crystal & symmetry & case & method & remark & result \\
\hline
Au3Ag7In2 & P2/m & Sn substituting for In, 1 in 4 & r²SCAN-L & - & electronic DOS in a window of about ±0.4 eV centered on the Fermi energy 0.316 states/eV per atom \\
O₆Pt₂Sn & C2/m, #12 & two-dimensional (2D) nanosheet, 1-layer slab & PBEsol & doubtful & electron band mass 1.46 mₑ \\
CsCl-type CaPd & - & - & r²SCAN-L & doubtful & mean Fermi velocity ⟨v_F⟩ 6.683 10⁵ m/s \\
Ni₂P₂Ta & P3̄m1, #164 & - & PET-OMat-S (machine-learned potential) & - & volume 13.6 Å³/atom \\
Cd₆MgSe₈Zn & P4̄2m, #111 & substitutional Sb on the Se site (Sb_Se) (next to 3 Cd and 1 Mg), substitution level 1/16 & r²SCAN+D4 & doubtful & ΔE_sub 2.67 eV \\
Au₃Pt & I4/mmm, #139 & (100) surface, 4.1 Å thick film & PET-OMAD-S (machine-learned potential) & - & specific surface energy 1.44 J/m2 \\
F₃GeK & P2₁/m, #11 & (010) surface, 11.2 Å thick film & HSE06 & - & computed minimum vertical band gap 5.630 eV \\
InGaPSb & Pmm2 & (100) surface, 18.9 Å film & r²SCAN+rVV10 & - & computed energy gap 0.46 eV \\
CaIrO₄ & P2₁/c, #14 & (010) surface, 7.7 Å thick film & HSE06 & doubtful & computed energy gap 0.84 eV \\
Ba6Ni2S3O5 & C2 & - & PBEsol & - & net spin moment 0.25 μB per atom \\
GaMgO₄Sc & R3m, #160 & substitutional Ag on the Mg site (Ag_Mg), substitution level 1/4 & r2SCAN & - & lattice constant a 3.333 Å; cell parameter along the c axis 25.21 Å; average nearest-neighbor distance at the 4-coordinate dopant site 2.176 Å; relative variation of the volume per atom 2.367 % \\
PtTaNbS4Se2 & Cm & - & optB86b-vdW & - & electronic DOS in a window of about ±0.4 eV centered on the Fermi energy 0.165 states/eV per atom \\
SSc₃Se₂ & Immm, #71 & (001) surface, 5.7 Å thick film & r2SCAN & - & electronic DOS in a window of about ±0.2 eV centered on the Fermi energy 0.518 states/eV per atom \\
O₂Sb₂Sr₂Te₃ & C2/m, #12 & - & HSE06 & - & average distance from Sb to the nearest atom 1.984 Å \\
Zr4IrPt & P4/mcc & (101) surface, 6.3 Å film & PBEsol & - & computed energy gap 0.00 eV \\
AsNb₆P₇Ta₂ & Amm2, #38 & neutral Nb-site vacancy (V_Nb) (site 4 of 4), 32-atom supercell, referenced to the pure elements & r2SCAN & - & defect formation energy 4.27 eV \\